| formula | space group | case | theory | remark | result |
|---|---|---|---|---|---|
| zinc-blende GaAs | F-43m | Ni on Ga's site, net spin 2 μB at charge -1 and 1 μB at charge -2 | HISS | such values missed their lab check | vertical emission energy if radiative (electron capture at charge -1) 0.18 eV; vertical photoionization energy (electron release from charge -2) 0.45 eV; vertical emission energy if radiative (hole capture at charge -2) 1.27 eV; vertical photoionization energy (hole release from charge -1) 1.54 eV |
| β-Ga$_{2}$O$_{3}$ | - | silver atom occupying a gallium lattice site (Ag$_\text{Ga}$), 6-fold O-coordinated Ga site, mean distance 2.00 Å, total magnetic moment 2 μB for q = 0 and 1 μB for q = -1 | r2SCAN | such energies were too low in their lab check | vertical emission energy if radiative (electron capture at charge 0) 0.36 eV; vertical photoionization energy (electron release from charge -1) 2.16 eV |
| α-quartz SiO$_{2}$ | - | gold in an interstitial position (Au$_\text{i}$), total magnetization (μB): 1 for q = +2, 0 for q = +1 | HSE06 | such energies were too low in their lab check | vertical emission energy if radiative (electron capture at charge +2) 5.97 eV; vertical photoionization energy (hole release from charge +2) 1.85 eV |
| C-type Y$_{2}$O$_{3}$ | - | vacant oxygen site (Va$_\text{O}$), total magnetization (μB): 0 for q = +2, 1 for q = +1 | DD-r2SCAN | the host also self-traps holes; such values missed their lab check | vertical emission energy if radiative (hole capture at charge +1) 2.60 eV; vertical photoionization energy (hole release from charge +2) 4.73 eV |